Calculated properties

- TiHf$_2$Se$_6$ in R$\bar{3}$, biaxially strained by +3% in the (0001) plane: r2SCAN+D3(BJ) atomic volume 25.2 Å³/atom
- SnLa$_2$BaO$_6$ in R3: r2SCAN atomic volume 16.9 Å³/atom
- Be$_4$Se$_3$O in Amm2: DD-r2SCANH calculated band gap 2.52 eV
- AgAuBr$_6$ in R$\bar{3}$: r2SCAN (remark: doubtful: the gap is so narrow that the bands may be inverted) conduction-band effective mass 0.44 m_0